{"formula": "amorphous HfO2 film surface with an areal OH density of 6.7/nm²", "case": "reaction [C6H6N]* + HfCl4 → Cl* + [C6H6N]HfCl3 at a full inhibitor layer of aniline (bound by aniline + OH* → C6H6N* + H2O; 4.2 per nm²), less one molecule per cell,, surface cell area 1.19 nm²", "xc": "r2SCAN+rVV10", "remark": "not checked against measurements; from a constrained structure, not a true saddle; one patch of a glass that a learned potential made; the products lie above the transition state", "ΔE‡ relative to the separated reactants [eV]": -0.19}
{"formula": "amorphous Si3N4, surface groups: 4.3 NH2/nm² + 4.3 NH/nm²", "case": "reaction Ru(PhEt)(Et-chd) → Ru(PhEt)* + Et-chd (Ru(PhEt)(Et-chd) = (1-ethyl-1,4-cyclohexadiene)(ethylbenzene)ruthenium) at a full inhibitor layer of butanal (bound by butanal → C4H8O*; 0.9 per nm²), surface cell area 1.16 nm²", "xc": "optB88-vdW//r2SCAN+rVV10", "remark": "not checked against measurements; from a constrained structure, not a true saddle; its edge-sharing tetrahedra may be unusually reactive; one patch of a glass that a learned potential made; the slab has a lower form", "ΔE‡ relative to the separated reactants [eV]": 0.30, "activation energy from the adsorbed state [eV]": 1.60, "shift of the transition-state energy by the inhibitor, inhibited less uninhibited surface, each at its best site [eV]": -0.64}
{"formula": "clean Ru(0001)", "case": "reaction [C5H6O2]H* + RuCp2 → [C5H6O2]Ru(C5H5)* + CpH (RuCp2 = bis(cyclopentadienyl)ruthenium) at a full inhibitor layer of acetylacetone (enol) (bound by Hacac → C5H7O2* + ½ H2; 2.5 per nm²), surface cell area 1.57 nm²", "xc": "r2SCAN+rVV10", "remark": "not checked against measurements", "ΔE‡ relative to the separated reactants [eV]": 1.86, "activation energy from the adsorbed state [eV]": 2.68, "energy of the adsorbed products relative to the separated reactants [eV]": 0.92, "reaction energy between isolated reactants and isolated products [eV]": 2.24}
{"formula": "amorphous TiO2 film surface with an areal OH density of 4.1/nm²", "case": "reaction MoCl5 → MoCl4* + Cl* at a full inhibitor layer of ethanol (bound by EtOH + OH* → C2H5O* + H2O; 4.1 per nm²), less one molecule per cell,, surface cell area 1.46 nm²", "xc": "optB88-vdW//r2SCAN+rVV10", "remark": "not checked against measurements; from a constrained structure, not a true saddle; one patch of a glass that a learned potential made; the constraint may raise the top", "ΔE‡ relative to the separated reactants [eV]": -1.34, "activation energy from the adsorbed state [eV]": 0.18, "shift of the transition-state energy by the inhibitor, inhibited less uninhibited surface, each at its best site [eV]": -0.04}
{"formula": "clean Cu(111)", "case": "reaction Ru(tmm)(CO)3 → Ru(CO)3* + tmm* (Ru(tmm)(CO)3 = tricarbonyl(trimethylenemethane)ruthenium) at a full inhibitor layer of 1-hexyne (bound by BuCCH → C6H9* + ½ H2; 6.1 per nm²), surface cell area 1.48 nm²", "xc": "rev-vdW-DF2//r2SCAN+rVV10", "remark": "not checked against measurements; from a constrained structure, not a true saddle; the inhibitors move aside, over an unknown barrier", "ΔE‡ relative to the separated reactants [eV]": 4.40, "activation energy from the adsorbed state [eV]": 4.64, "shift of the transition-state energy by the inhibitor, inhibited less uninhibited surface, each at its best site [eV]": 4.41}
{"formula": "amorphous SiO2 with 4.1 OH per nm²", "case": "reaction O-[C6H15Si]* + HfCp(NMe2)3 → O-Hf(C5H5)(NMe2)2* + [C6H15Si]NMe2 (HfCp(NMe2)3 = (cyclopentadienyl)tris(dimethylamido)hafnium) at a full inhibitor layer of butyl(dimethylamino)dimethylsilane (bound by SiMe2(nBu)(NMe2) + H* → SiC6H15* + C2H7N; 2.1 per nm²), 1.45 nm² cell", "xc": "r2SCAN+rVV10", "remark": "not checked against measurements; a higher saddle may lie on the way; from a constrained structure, not a true saddle; one patch of a glass that a learned potential made; the slab has a lower form", "ΔE‡ relative to the separated reactants [eV]": 2.24, "activation energy from the adsorbed state [eV]": 3.00}
{"formula": "HfAl2O5 in non-crystalline form", "case": "reaction Al-O + NH3 → Al-NH2 + H-O of one molecule with one Al-O bond, for one representative 1.82 Å Al–O bond, attacked Al coordinated by 5 O, leaving O by 3 Al, at 98° and 132° to the breaking bond", "xc": "rev-vdW-DF2 on r2SCAN+rVV10 geometries", "remark": "barely checked against measurements; a learned potential made the glass; other bonds change too; probably about 0.2 eV too low, to judge by coupled cluster on molecules; the search is unsure in glasses with a metal; the attacked bond doesn't fully break", "relative TS energy ΔETS (w.r.t. the gas-phase reactant and guest-free glass) [eV]": 3.14}
{"formula": "clean Mo(110)", "case": "reaction MoO2(acac)2 → C10H13MoO6* + H* (by C-H scission; MoO2(acac)2 = bis(acetylacetonato)dioxomolybdenum) at a full inhibitor layer of bis(dimethylamino)dimethylsilane (bound by SiMe2(NMe2)2 → SiC6H17N2* + ½ H2; 2.0 per nm²), surface cell area 1.54 nm²", "xc": "r2SCAN+rVV10", "remark": "not checked against measurements; the inhibitors move aside, over an unknown barrier", "ΔE‡ relative to the separated reactants [eV]": -0.18, "shift of the transition-state energy by the inhibitor, inhibited less uninhibited surface, each at its best site [eV]": 6.35}
{"formula": "a-SiCN:H (39 at.% H, Si36N22C28H54)", "case": "reaction Si-C + HBr → Si-Br + H-C of one molecule with one Si-C bond, lowest-lying among such bonds considered", "xc": "r2SCAN on r2SCAN+rVV10 geometries", "remark": "barely checked against measurements; the glass is a bond-switching model; probably about 0.2 eV too low, to judge by coupled cluster on molecules; the molecule may have easier ways to react", "relative TS energy ΔETS (w.r.t. the gas-phase reactant and guest-free glass) [eV]": 0.09}
{"formula": "clean W(110)", "case": "reaction MoCl5 → MoCl4* + Cl* at a full inhibitor layer of thiophene (bound by thiophene → C4H4S*; 2.7 per nm²), less one molecule per cell,, surface cell area 1.48 nm²", "xc": "rev-vdW-DF2//r2SCAN+rVV10", "remark": "not checked against measurements", "ΔE‡ relative to the separated reactants [eV]": -4.03, "activation energy from the adsorbed state [eV]": 0.00, "shift of the transition-state energy by the inhibitor, inhibited less uninhibited surface, each at its best site [eV]": 2.11, "energy of the adsorbed products relative to the separated reactants [eV]": -5.22}
{"formula": "amorphous Al2O3 film surface with an areal OH density of 7.2/nm²", "case": "reaction Ru(tmm)(CO)3 → Ru(tmm)(CO)2* + CO (Ru(tmm)(CO)3 = tricarbonyl(trimethylenemethane)ruthenium) at a full inhibitor layer of acetylacetone (enol) (bound by Hacac + OH* → C5H7O2* + H2O; 3.6 per nm²), surface cell area 1.11 nm²", "xc": "HSE06-D3(BJ)//r2SCAN+rVV10", "remark": "not checked against measurements; a higher saddle may lie on the way; a surface atom is drawn up, over an unknown barrier; an unconfirmed saddle; one patch of a glass that a learned potential made; the slab has a lower form", "ΔE‡ relative to the separated reactants [eV]": 2.36, "activation energy from the adsorbed state [eV]": 2.94, "shift of the transition-state energy by the inhibitor, inhibited less uninhibited surface, each at its best site [eV]": 1.61}
{"formula": "clean TiN(100) surface", "case": "reaction RuO4 → RuO3* + O* at a full inhibitor layer of pivalic acid (bound by tBuCOOH → C5H9O2* + ½ H2; 3.9 per nm²), surface cell area 1.78 nm²", "xc": "optB88-vdW//r2SCAN+rVV10", "remark": "not checked against measurements; from a constrained structure, not a true saddle; the reference layer relaxed to a lower form; the top may be a constrained point on the way into the layer", "ΔE‡ relative to the separated reactants [eV]": 0.48, "shift of the transition-state energy by the inhibitor, inhibited less uninhibited surface, each at its best site [eV]": 6.55}
{"formula": "amorphous SiO2 with one OH group to six Si (modelled as Si36O75H6)", "case": "reaction Si-OH + H2 → Si-H + H2O of one molecule with one Si-OH bond, at one 1.62 Å bond picked for a low transition state, with the attacked Si bonded to 4 O, and the leaving O to 1 H and 1 Si at an angle of 118° to the bond", "xc": "r2SCAN on r2SCAN+rVV10 geometries", "remark": "barely checked against measurements; the glass is a bond-switching model; probably about 0.2 eV too low, to judge by coupled cluster on molecules", "relative TS energy ΔETS (w.r.t. the gas-phase reactant and guest-free glass) [eV]": 2.28, "energy barrier relative to the most stable pre-reaction complex at the bond [eV]": 2.16}
{"formula": "clean Ta(110)", "case": "reaction MoOCl4 → MoCl4* + O*, surface cell area 1.23 nm²", "xc": "optB88-vdW//r2SCAN+rVV10", "remark": "r2SCAN+rVV10 missed its lab check on barriers; a higher saddle may lie on the way", "ΔE‡ relative to the separated reactants [eV]": -7.26, "largest local barrier along the path, from an on-path minimum [eV]": 0.35}
{"formula": "hydrogenated amorphous silicon carbide (SiC:H) with 42% H (modelled as Si40C44H60)", "case": "reaction Si-H + H2O → Si-OH + H2 of one molecule with one Si-H bond, at one 1.48 Å bond picked as typical, with the attacked Si bonded to H at 1.48, C at 1.92, C at 1.93 and C at 2.03 Å, and the leaving H to 1 Si", "xc": "r2SCAN on r2SCAN+rVV10 geometries", "remark": "barely checked against measurements; the glass is a bond-switching model; probably about 0.2 eV too low, to judge by coupled cluster on molecules", "relative TS energy ΔETS (w.r.t. the gas-phase reactant and guest-free glass) [eV]": 2.07, "energy barrier relative to the most stable pre-reaction complex at the bond [eV]": 2.07}
{"formula": "clean Ge(001)-2×1", "case": "reaction GeH4(g) → GeH3* + H* (dissociative adsorption; GeH3 goes to the P atom and H to the Ge atom) at the two atoms of one dimer (bare Ge and bare P), 2.56 nm² cell", "xc": "HSE06-D3(BJ)//r2SCAN+rVV10", "remark": "r2SCAN+rVV10 missed its lab check on barriers; its electronic state is in doubt", "ΔETS with reactants at infinite separation as reference [eV]": 0.08}